{"formula": "Na2PbOTe", "sg": "P4/mmm", "case": "on the lattice of Na2CdOTe", "xc": "r²SCAN", "calculated E_g [eV]": 0.00}
{"formula": "ordered Hf0.5Ti0.5Zn", "sg": "#99", "case": "at the lattice parameters of HfTiAg2", "xc": "r2SCAN+SOC", "electronic density of states near the Fermi level (within about 0.2 eV) [states/eV per atom]": 0.659, "average band velocity magnitude at E_F [10⁵ m/s]": 3.625}
{"formula": "In3GaP3As", "sg": "#8", "case": "under biaxial strain of +1.2% in the (001) plane", "xc": "HSE", "remark": "without LO-TO splitting", "highest phonon wavenumber at q = 0 (without LO–TO splitting) [1/cm]": 344}
{"formula": "HfV3Al2C2", "sg": "#156", "xc": "rev-vdW-DF2", "electronic density of states near the Fermi level (within about 0.2 eV) [states/eV per atom]": 0.528}
{"formula": "ScCu3", "sg": "#225", "xc": "r2SCAN+SOC", "average volume per atom [Å^3/atom]": 13.9}
{"formula": "TaW3N4", "sg": "#35", "xc": "SevenNet-l3i5 (machine-learned potential)", "formation energy [eV per atom]": -0.39}
{"formula": "Zn3MoN4", "sg": "#121", "xc": "r²SCAN", "remark": "doubtful", "directionally averaged hole effective mass (harmonic mean) [mₑ]": 0.818}
{"formula": "L10 VPt", "case": "uniaxial [001] strain of +2%", "xc": "r²SCAN", "lowest optical phonon frequency at Γ (imaginary shown as negative) [1/cm]": 163.5}
{"formula": "Al4SiGe3P4", "sg": "#8", "case": "under biaxial strain of -2% in the (001) plane", "xc": "GGA-PBEsol", "remark": "doubtful", "ε(0)": 12.6}
{"formula": "Si4Ge3Sn", "sg": "Cm", "case": "-3% biaxial strain in the (001) plane", "xc": "HSE", "average volume per atom [Å^3/atom]": 22.5}
{"formula": "Be2CdHgSe4", "sg": "#82", "xc": "r2SCAN0", "calculated lowest direct bandgap [eV]": 3.173}
{"formula": "Sr2Au2ZnSi5", "sg": "Amm2", "case": "+0.5% uniaxial strain along [100]", "xc": "r²SCAN", "calculated E_g [eV]": 0.00}
{"formula": "CsClF2", "sg": "#166", "xc": "r2SCAN+D4", "lowest optical phonon frequency at Γ (imaginary shown as negative) [1/cm]": 47.13, "orientationally averaged electronic relative permittivity ε_r,∞": 2.068, "polarization-averaged long-wavelength refractive index": 1.438, "linear birefringence (e-ray index minus o-ray index)": 0.199}
{"formula": "HfTi2SiC4", "sg": "#156", "xc": "LDA", "m_e* [mₑ]": 0.58}
{"formula": "ordered AlSb0.75As0.25", "sg": "#166", "xc": "PET-OMAD-S (machine-learned potential)", "elastic constant C44 [GPa]": 43.40, "Poisson's ratio from the Hill-averaged bulk and shear moduli": 0.310, "v_L (polycrystal) [km/s]": 4.453, "S-wave velocity of the polycrystalline material [km/s]": 2.334, "θ_D^el [K]": 278.8}
{"formula": "Cu2SiSeTe2", "sg": "#36", "xc": "r²SCAN", "remark": "without LO-TO splitting", "highest phonon wavenumber at q = 0 (without LO–TO splitting) [1/cm]": 364}
{"formula": "Ge7S2SeTe4", "sg": "R3m", "xc": "r2SCANh", "average volume per atom [Å^3/atom]": 25.4}
{"formula": "LaIrAsO", "sg": "#129", "xc": "MACE-MPA-0 (machine-learned potential)", "lowest optical phonon frequency at Γ (imaginary shown as negative) [1/cm]": 53.45}
{"formula": "BaCaCdP2", "sg": "#36", "xc": "PET-MAD-S 1.6 (machine-learned potential)", "formation energy [eV per atom]": -1.14}
{"formula": "Sc2ZrS4", "sg": "#65", "xc": "HSE12s", "calculated E_g [eV]": 0.00}
{"formula": "V2Pd", "sg": "Fmmm", "xc": "r2SCAN+SOC", "average volume per atom [Å^3/atom]": 13.7}
{"formula": "AlB3As4", "sg": "#160", "case": "at a pressure of 10 GPa", "xc": "HSE12", "average volume per atom [Å^3/atom]": 14.5}
{"formula": "Hf4Ta3WSi4", "sg": "#121", "xc": "r²SCAN", "density [g/cm3]": 12.33, "mean NN distance [angstrom]": 2.699, "unit cell dimension a [angstrom]": 5.350, "unit-cell parameter c [angstrom]": 14.62, "Ta–neighbour distance averaged over the 8 closest atoms [angstrom]": 2.685, "W–neighbour distance averaged over the 8 closest atoms [angstrom]": 2.677}
{"formula": "NbAsP", "sg": "#12", "xc": "r²SCAN", "unit cell dimension a [angstrom]": 9.091, "lattice parameter b [angstrom]": 3.345, "unit-cell parameter c [angstrom]": 7.734, "density [g/cm3]": 6.381, "mean NN distance [angstrom]": 2.553, "lattice parameter β (conventional cell) [°]": 118.4}
{"formula": "Pb2SnSSe2", "sg": "#164", "xc": "PET-MAD-S 1.6 (machine-learned potential)", "average volume per atom [Å^3/atom]": 27.9}
{"formula": "V2Sn", "sg": "#139", "xc": "GAM", "electronic density of states near the Fermi level (within about 0.2 eV) [states/eV per atom]": 0.721, "average band velocity magnitude at E_F [10⁵ m/s]": 3.255}
{"formula": "V2CSb", "sg": "P63/mmc", "xc": "GGA-PBEsol", "incompressibility [GPa]": 164}
{"formula": "CuMg2AlTe4", "sg": "#121", "xc": "MACE-MPA-0 (machine-learned potential)", "Hill-averaged shear modulus G_H [GPa]": 15.64, "polycrystalline Young's modulus (Hill) [GPa]": 41.86, "elastic constant C11 [GPa]": 54.65, "elastic constant C12 [GPa]": 34.88, "elastic constant C13 [GPa]": 37.79, "elastic constant C33 [GPa]": 59.27}
{"formula": "AgMn2TlTe4", "sg": "I-42m", "xc": "PBEsol+DMFT", "largest paramagnetic-state d-shell local moment at long times [μB]": 4.805, "largest instantaneous d-shell moment m_inst [μB]": 4.826}
{"formula": "TiPdAl", "sg": "#194", "case": "under biaxial strain of +2% in the (0001) plane", "xc": "vdW-DF3-opt1", "electronic density of states near the Fermi level (within about 0.2 eV) [states/eV per atom]": 0.681}
{"formula": "ordered ZnS0.5Te0.5", "sg": "#160", "xc": "AM05", "calculated lowest direct bandgap [eV]": 0.320}
{"formula": "Pb4CGe3", "sg": "#156", "xc": "r2SCAN+rVV10", "average volume per atom [Å^3/atom]": 27.2}